{"formula": "alpha-quartz SiO2", "case": "N-on-O substitution next to an As-on-Si substitution, charge +1, spin 1/2, about C1 symmetry, nucleus: O with 2 Si at 1.59 to 1.62 Å, 2.63 Å from the atom with the most spin", "xc": "DD-PBE0 on HSE06 geometries", "¹⁷O isotropic hyperfine coupling constant [MHz]": -1.60, "¹⁷O anisotropic HFCC A_aniso (A∥ = A_iso + 2A_aniso) [MHz]": -1.12, "oxygen-17 quadrupole coupling constant (QCC) [MHz]": -5.44, "net spin within the atom's Voronoi cell [electrons]": 0.004}
{"formula": "monoclinic HfO2", "sg": "P21/c", "case": "Fe on Hf's site, charge -1, spin 5/2, about C1 symmetry, nucleus: O with 1 Fe at 1.97 Å and 2 Hf at 2.05 to 2.11 Å, 1.97 Å from the atom with the most spin", "xc": "DD-PBE0 on HSE06 geometries", "¹⁷O isotropic hyperfine coupling constant [MHz]": -13.4, "¹⁷O anisotropic HFCC A_aniso (A∥ = A_iso + 2A_aniso) [MHz]": -2.46, "oxygen-17 quadrupole coupling constant (QCC) [MHz]": -2.16, "net spin within the atom's Voronoi cell [electrons]": 0.142}